Q: What does r²SCAN give for CuFe₂Pd₆ in Fmmm, #69?
A: The orbital-resolved DOS at EF for Fe 3d (eV⁻¹ per Fe atom) is 0.93, the orbital-resolved DOS at EF for Pd 4d (eV⁻¹ per Pd atom) is 0.31 and the orbital-resolved DOS at EF for Cu 3d (eV⁻¹ per Cu atom) is 0.16.

Q: What does r²SCAN give for Y2RhIr3Ga4 in P-4m2?
A: The interband part of Im ε(ω) at a photon energy of 3 eV is 13 and the interband part of Im ε(ω) at a photon energy of 5 eV is 6.7.

Task: estimate the r²SCAN result for Ca2CoRhSn4 in Amm2.
Answer: rigidity modulus 39.2 GPa, tensile modulus 97.6 GPa, Poisson ratio 0.25, volumetric mass density 6.83 g/cm³, incompressibility K 62.0 GPa and elastic anisotropy index Aᵁ 0.83

Q: What does r2SCAN+rVV10 give for Rb2LaNpSe4 in P2/m?
A: The 4p-projected electron count per Rb site in the occupied bands is 6.0, the VBM-referenced center of mass of the occupied Rb 4p partial DOS is -11.67 eV, the 5d-projected electron count per La site in the occupied bands is 1.7, the 4f-projected electron count per La site in the occupied bands is 0.2, the VBM-referenced center of mass of the occupied La 4f partial DOS is -2.13 eV and the 6d-projected electron count per Np site in the occupied bands is 1.9.

Task: estimate the r²SCAN result for O₉Se₃Zn in Cc, #9.
Answer: ΔHf -0.73 eV per atom

Task: estimate the r²SCAN result for Cu₂Ga₂La in I4/mmm, #139.
Answer: λ_dip (reflectance) 510 nm and reflectance at the dip 42 %

Task: estimate the r2SCAN+rVV10 result for HfLa₃Sb₅ in P6₃/mcm, #193.
Answer: 5d-projected electron count per La site in the occupied bands 2.1, 4f-projected electron count per La site in the occupied bands 0.2, band center ε_4f − EF of occupied La states -1.44 eV, 5d-projected electron count per Hf site in the occupied bands 3.0, band center ε_5d − EF of occupied Hf states -2.48 eV and 5s-projected electron count per Sb site in the occupied bands 1.5

Task: estimate the r²SCAN result for BaCr₅La₅O₁₈Ti in P3, #143.
Answer: mean-field ordering temperature 302 K and Curie-Weiss temperature θCW -299 K